Simulation summary

Boltzmann transport at a constant relaxation time (r²SCAN's bands fitted to HSE06's, with spin-orbit coupling) run on triclinic Ni3Co2Ti4ScLi3Ge5 [P1] finished: conductivity mass for p-type doping of 10²¹ cm⁻³ at 600 K = 1.78 m_e, CRTA Seebeck coefficient α at a p-type doping level of 10²¹ cm⁻³ and 600 K = 178 uV/K, n-type PF_best/PF_worst at 600 K and the optimal doping for the best axis = 2.1, thermoelectric power factor (PF) anisotropy ratio, best/worst axis, with hole doping optimised for the best axis (T = 600 K) = 1.3, Fermi surface complexity factor at an electron concentration of 10²¹ cm⁻³ and 600 K = 1.2, hole complexity factor at 600 K and p = 10²¹ cm⁻³ = 3.3